Simulation summary

amorphous oxide with a metal composition of In:Ga:Zn = 1:1:2, O atom (bonded to 1 Ga and 3 Zn; 2.71 Å from the defect) at an O vacancy with one H 3.4 Å away (charge -1; as H on metal; the missing O was bonded to 1 Ga and 3 Zn; the metals nearest to the vacant site are Zn at 1.5 Å, Ga at 1.6 Å, Zn at 2.8 Å, Zn at 3.3 Å and Zn at 3.4 Å)
functional: HSE06 on r2SCAN geometries
remark: such values missed their lab check; a learned potential made the glass; metals trap two of the electrons, and in HSE06 such forms are almost never as stable as charge +1
¹⁷O quadrupolar coupling constant C_Q: 2.36 MHz

amorphous Ga-Zn oxide (Ga:Zn = 1:1), O atom (bonded to 2 Ga and 2 Zn; 2.63 Å from the defect) at an O vacancy holding one H (charge -1; as H on metal; the missing O was bonded to 2 Ga and 2 Zn; nearest metals Ga at 1.7 Å, Zn at 2.1 Å, Ga at 2.3 Å, Zn at 2.4 Å and Zn at 2.8 Å)
functional: HSE06 on r2SCAN geometries
remark: such values missed their lab check; a learned potential made the glass; it may ionize in a larger cell; metals trap two of the electrons
¹⁷O quadrupolar coupling constant C_Q: 2.36 MHz

amorphous In-Zn oxide (In:Zn = 1:1), O atom (bonded to 3 In and 1 Zn; 3.81 Å from the defect) at interstitial H (charge -1; as H on metal; nearest metals In at 1.9 Å, In at 2.0 Å, In at 2.6 Å, In at 3.2 Å and In at 3.5 Å)
functional: DFT (r2SCAN)
remark: such values missed their lab check; a learned potential made the glass; usually not the lowest form at this charge
¹⁷O quadrupolar coupling constant C_Q: 3.09 MHz
EFG tensor asymmetry: 0.32

amorphous oxide with a metal composition of In:Ga:Zn = 1:4:1, O atom (bonded to 2 Ga and 2 Zn; 2.68 Å from the defect) at an O vacancy holding two H (charge +2; as one H on metal and a hydroxyl; the missing O was bonded to 1 In, 1 Ga and 2 Zn; nearest metals Zn at 1.9 Å, Zn at 2.0 Å, Ga at 2.2 Å, In at 2.4 Å and Ga at 3.5 Å)
functional: HSE06 on r2SCAN geometries
remark: such values missed their lab check; a learned potential made the glass; the structure isn't a minimum in HSE06
¹⁷O quadrupolar coupling constant C_Q: -2.78 MHz

amorphous oxide with a metal composition of In:Ga:Zn = 5:1:6, O atom (bonded to 2 In and 1 Zn; 2.76 Å from the defect) at an O vacancy with one H 2.5 Å away (charge -1; as H on metal; the missing O was bonded to 3 In; the metals nearest to the vacant site are In at 1.9 Å, In at 2.2 Å, In at 2.4 Å, In at 2.5 Å and Ga at 3.6 Å)
functional: DFT (r2SCAN)
remark: such values missed their lab check; a learned potential made the glass; it may ionize in a larger cell; metals trap two of the electrons, and in HSE06 such forms are almost never as stable as charge +1; includes a lasting rearrangement of the glass
¹⁷O quadrupolar coupling constant C_Q: 5.24 MHz
EFG tensor asymmetry: 0.15

amorphous oxide of Ga and Zn in the atomic ratio 1:2, O atom (bonded to 1 Ga and 3 Zn; 3.09 Å from the defect) at an O vacancy holding two H (charge +2; as one H on metal and a hydroxyl; the missing O was bonded to 4 Zn; nearest metals Zn at 1.8 Å, Zn at 1.9 Å, Zn at 2.1 Å, Zn at 2.4 Å and Zn at 3.4 Å)
functional: HSE06 on r2SCAN geometries
remark: such values missed their lab check; a learned potential made the glass
¹⁷O quadrupolar coupling constant C_Q: 2.17 MHz

amorphous oxide with a metal composition of In:Ga:Zn = 4:2:3, O atom (bonded to 3 In and 1 Ga; to 2 In and 1 Ga without the defect; 3.74 Å from the defect) at an O vacancy holding one H (charge -1; as H on metal; the missing O was bonded to 2 In and 1 Ga; nearest metals In at 1.8 Å, In at 1.8 Å, Ga at 2.1 Å, In at 3.1 Å and Ga at 3.2 Å)
functional: HSE06 on r2SCAN geometries
remark: such values missed their lab check; a learned potential made the glass; it may ionize in a larger cell; metals trap two of the electrons, and in HSE06 such forms are almost never as stable as charge +1
¹⁷O quadrupolar coupling constant C_Q: 4.20 MHz

amorphous oxide of In and Ga in the atomic ratio 1:5, O atom (bonded to 1 In and 2 Ga; 2.80 Å from the defect) at interstitial H (charge -1; as H on metal; nearest metals Ga at 1.9 Å, In at 1.9 Å, Ga at 3.0 Å, Ga at 3.2 Å and Ga at 3.5 Å)
functional: HSE06 on r2SCAN geometries
remark: such values missed their lab check; a learned potential made the glass; usually not the lowest form at this charge
¹⁷O quadrupolar coupling constant C_Q: 5.92 MHz

amorphous oxide of Ga and Zn in the atomic ratio 5:1, O atom (bonded to 2 Ga and 1 Zn; 1.83 Å from the defect) at interstitial H (charge +1; as a hydroxyl; nearest metals Ga at 2.3 Å, Zn at 2.4 Å, Zn at 2.8 Å, Ga at 3.0 Å and Ga at 3.3 Å)
functional: LAK on r2SCAN geometries
remark: such values missed their lab check; a learned potential made the glass
¹⁷O quadrupolar coupling constant C_Q: 4.15 MHz

amorphous In-Zn oxide (In:Zn = 1:3), O atom (bonded to 4 In at 2.11 to 2.24 Å), defect-free, quenched sample 6
functional: r2SCAN with semicore states
remark: such values missed their lab check; a learned potential made the glass
¹⁷O quadrupolar coupling constant C_Q: 2.21 MHz

amorphous oxide of In and Zn in the atomic ratio 5:1, O atom (bonded to 3 In; to 4 In without the defect; 3.87 Å from the defect) at interstitial H (charge +1; as a hydroxyl; nearest metals Zn at 2.4 Å, In at 2.7 Å, In at 2.8 Å, In at 3.0 Å and In at 3.5 Å)
functional: DFT (r2SCAN)
remark: such values missed their lab check; a learned potential made the glass
¹⁷O quadrupolar coupling constant C_Q: 2.24 MHz
EFG tensor asymmetry: 0.49

amorphous oxide of In and Zn in the atomic ratio 1:5, O atom (bonded to 1 In and 3 Zn; 3.20 Å from the defect) at an O vacancy (charge 0; the missing O was bonded to 1 In and 3 Zn; nearest metals Zn at 1.6 Å, Zn at 2.1 Å, Zn at 2.3 Å, In at 2.6 Å and Zn at 3.3 Å)
functional: LAK on r2SCAN geometries
remark: such values missed their lab check; a learned potential made the glass
¹⁷O quadrupolar coupling constant C_Q: 1.90 MHz

amorphous oxide with a metal composition of In:Ga:Zn = 4:1:1, O atom (bonded to 4 In; 3.28 Å from the defect) at an O vacancy holding one H (charge +1; as H on metal; the missing O was bonded to 4 In; nearest metals In at 2.1 Å, In at 2.3 Å, In at 2.5 Å, In at 2.6 Å and Ga at 3.3 Å)
functional: LAK on r2SCAN geometries
remark: such values missed their lab check; a learned potential made the glass
¹⁷O quadrupolar coupling constant C_Q: 2.75 MHz

Ga₂O₃ with an amorphous structure, O atom (bonded to 3 Ga; to 4 Ga without the defect; 2.35 Å from the defect) at interstitial H (charge -1; as H on metal; nearest metals Ga at 1.5 Å, Ga at 2.2 Å, Ga at 2.7 Å, Ga at 2.8 Å and Ga at 2.9 Å)
functional: HSE06 on r2SCAN geometries
remark: such values missed their lab check; a learned potential made the glass; usually not the lowest form at this charge
¹⁷O quadrupolar coupling constant C_Q: 3.74 MHz

amorphous oxide with a metal composition of In:Ga:Zn = 5:1:3, O atom (bonded to 2 In and 2 Zn; 2.79 Å from the defect) at an O vacancy holding one H (charge -1; as H on metal; the missing O was bonded to 2 In, 1 Ga and 1 Zn; nearest metals Ga at 1.8 Å, In at 2.1 Å, In at 2.2 Å, Zn at 2.2 Å and In at 3.5 Å)
functional: HSE06 on r2SCAN geometries
remark: such values missed their lab check; a learned potential made the glass; it may ionize in a larger cell; metals trap two of the electrons, and in HSE06 such forms are almost never as stable as charge +1
¹⁷O quadrupolar coupling constant C_Q: 4.28 MHz

amorphous oxide with a metal composition of In:Ga:Zn = 2:1:3, O atom (bonded to 2 In and 1 Zn at 1.92 to 2.11 Å), defect-free, quenched sample 3
functional: r2SCAN with semicore states
remark: such values missed their lab check; a learned potential made the glass
¹⁷O quadrupolar coupling constant C_Q: 5.59 MHz

amorphous In-Ga-Zn oxide (In:Ga:Zn = 1:3:6), O atom (bonded to 1 In, 1 Ga and 1 Zn; 3.30 Å from the defect) at an O vacancy holding one H (charge +1; as H on metal; the missing O was bonded to 4 Zn; nearest metals Zn at 1.8 Å, Zn at 2.1 Å, Zn at 2.7 Å, Zn at 2.8 Å and Ga at 3.5 Å)
functional: LAK on r2SCAN geometries
remark: such values missed their lab check; a learned potential made the glass
¹⁷O quadrupolar coupling constant C_Q: 4.59 MHz

amorphous oxide of In and Zn in the atomic ratio 2:1, O atom (bonded to 3 In and 1 Zn; 3.25 Å from the defect) at interstitial H (charge +1; as a hydroxyl; nearest metals Zn at 2.4 Å, Zn at 2.5 Å, In at 2.6 Å, Zn at 2.6 Å and Zn at 3.0 Å)
functional: HSE06 on r2SCAN geometries
remark: such values missed their lab check; a learned potential made the glass
¹⁷O quadrupolar coupling constant C_Q: 1.67 MHz

amorphous oxide with a metal composition of In:Ga:Zn = 3:2:1, O atom (bonded to 3 In and 1 Ga; 3.17 Å from the defect) at an O vacancy (charge +2; the missing O was bonded to 1 In, 1 Ga and 2 Zn; nearest metals In at 2.2 Å, Zn at 2.3 Å, Ga at 2.5 Å, Zn at 2.6 Å and In at 3.6 Å)
functional: LAK on r2SCAN geometries
remark: such values missed their lab check; a learned potential made the glass; includes a lasting rearrangement of the glass
¹⁷O quadrupolar coupling constant C_Q: 2.84 MHz

amorphous oxide of Ga and Zn in the atomic ratio 2:1, O atom (bonded to 3 Ga; to 4 Ga without the defect; 3.94 Å from the defect) at an O vacancy (charge +2; the missing O was bonded to 2 Ga and 1 Zn; nearest metals Ga at 1.9 Å, Ga at 2.2 Å, Zn at 2.5 Å, Ga at 3.4 Å and Ga at 3.5 Å)
functional: DFT (r2SCAN)
remark: such values missed their lab check; a learned potential made the glass
¹⁷O quadrupolar coupling constant C_Q: 4.08 MHz
EFG tensor asymmetry: 0.48

amorphous oxide with a metal composition of In:Ga:Zn = 2:3:1, O atom (bonded to 2 Ga and 1 Zn at 1.83 to 1.93 Å), defect-free, quenched sample 7
functional: LAK on r2SCAN geometries
remark: such values missed their lab check; a learned potential made the glass
¹⁷O quadrupolar coupling constant C_Q: 4.44 MHz

amorphous oxide of In and Ga in the atomic ratio 1:2, O atom (bonded to 3 Ga; 2.95 Å from the defect) at interstitial H (charge -1; as a hydroxyl; nearest metals Ga at 2.3 Å, Ga at 2.5 Å, Ga at 2.5 Å, Ga at 2.6 Å and In at 3.0 Å)
functional: HSE06 on r2SCAN geometries
remark: such values missed their lab check; a learned potential made the glass; metals trap two of the electrons, and in HSE06 such forms are almost never as stable as charge +1; includes a lasting rearrangement of the glass
¹⁷O quadrupolar coupling constant C_Q: 3.53 MHz

amorphous oxide with a metal composition of In:Ga:Zn = 10:1:1, O atom (bonded to 2 In and 1 Ga; 2.57 Å from the defect) at interstitial H (charge -1; as H on metal; nearest metals In at 1.9 Å, In at 2.0 Å, Zn at 2.5 Å, In at 3.0 Å and In at 3.6 Å)
functional: HSE06 on r2SCAN geometries
remark: such values missed their lab check; a learned potential made the glass; usually not the lowest form at this charge
¹⁷O quadrupolar coupling constant C_Q: 4.93 MHz

amorphous oxide with a metal composition of In:Ga:Zn = 2:1:2, O atom (bonded to 3 In at 2.04 to 2.07 Å), defect-free, quenched sample 5
functional: LAK on r2SCAN geometries
remark: such values missed their lab check; a learned potential made the glass
¹⁷O quadrupolar coupling constant C_Q: 4.22 MHz

amorphous oxide of In and Ga in the atomic ratio 2:1, O atom (bonded to 3 In; 2.76 Å from the defect) at interstitial H (charge -1; as a hydroxyl; nearest metals Ga at 2.5 Å, In at 2.7 Å, In at 2.8 Å, In at 3.0 Å and In at 3.1 Å)
functional: HSE06 on r2SCAN geometries
remark: such values missed their lab check; a learned potential made the glass; it may ionize in a larger cell; metals trap two of the electrons, and in HSE06 such forms are almost never as stable as charge +1; includes a lasting rearrangement of the glass
¹⁷O quadrupolar coupling constant C_Q: 6.82 MHz

a-InGaZnO₄ (cooling rate 3 K/ps), O atom (bonded to 2 In, 1 Ga and 1 Zn at 1.96 to 2.47 Å), defect-free, quenched sample 6
functional: r2SCAN with semicore states
remark: such values missed their lab check; a learned potential made the glass
¹⁷O quadrupolar coupling constant C_Q: 5.62 MHz

amorphous oxide of Ga and Zn in the atomic ratio 1:5, O atom (of a hydroxyl; neighbours Zn at 1.94 Å (which has 4 O), Zn at 2.02 Å (4 O), Zn at 2.12 Å (4 O); H at 0.975 Å; 0.97 Å from the defect) at an O vacancy holding two H (charge +2; as one H on metal and a hydroxyl; the missing O was bonded to 1 Ga and 3 Zn; nearest metals Ga at 1.7 Å, Zn at 2.1 Å, Zn at 2.1 Å, Zn at 2.3 Å and Zn at 3.4 Å)
functional: LAK on r2SCAN geometries
remark: such values missed their lab check; a learned potential made the glass
¹⁷O quadrupolar coupling constant C_Q: -6.47 MHz
EFG tensor asymmetry: 0.40

amorphous oxide with a metal composition of In:Ga:Zn = 1:2:1, O atom (bonded to 2 In and 1 Zn; 3.02 Å from the defect) at an O vacancy holding one H (charge -1; as H on metal; the missing O was bonded to 1 In and 2 Ga; nearest metals Ga at 1.9 Å, In at 2.0 Å, Ga at 2.5 Å, Zn at 2.7 Å and In at 3.1 Å)
functional: DFT (r2SCAN)
remark: such values missed their lab check; a learned potential made the glass; metals trap two of the electrons, and in HSE06 such forms are almost never as stable as charge +1; includes a lasting rearrangement of the glass
¹⁷O quadrupolar coupling constant C_Q: 5.98 MHz
EFG tensor asymmetry: 0.60

In₂O₃ with an amorphous structure, O atom (bonded to 3 In at 2.04 to 2.11 Å) (the higher in coupling of 2 such), defect-free, quenched sample 5
functional: r2SCAN with semicore states
remark: such values missed their lab check; a learned potential made the glass
¹⁷O quadrupolar coupling constant C_Q: 5.32 MHz

amorphous oxide of In and Zn in the atomic ratio 1:2, O atom (bonded to 1 In and 3 Zn; 3.06 Å from the defect) at an O vacancy holding two H (charge 0; as two H on metals; the missing O was bonded to 1 In and 3 Zn; nearest metals Zn at 1.9 Å, Zn at 2.0 Å, In at 2.1 Å, Zn at 2.7 Å and Zn at 2.9 Å)
functional: DFT (r2SCAN)
remark: such values missed their lab check; a learned potential made the glass
¹⁷O quadrupolar coupling constant C_Q: 1.48 MHz
EFG tensor asymmetry: 0.58